TeS in P1 / GGA-PBEsol (remark: without LO-TO splitting) / ω_max(Γ): 387 cm^-1
Li2AgAsS4 in I-42m, +3% biaxial strain in the (100) plane / r2SCAN meta-GGA (remark: without LO-TO splitting) / ω_max(Γ): 390 cm^-1
Pt2Co5Mn in I4/mmm / MACE-MPA-0 (machine-learned potential) (remark: without LO-TO splitting) / ω_max(Γ): 231 cm^-1
WH in P6_3/mmc, -3% biaxial strain parallel to (0001) / MACE-MPA-0 (machine-learned potential) (remark: without LO-TO splitting) / ω_max(Γ): 1167 cm^-1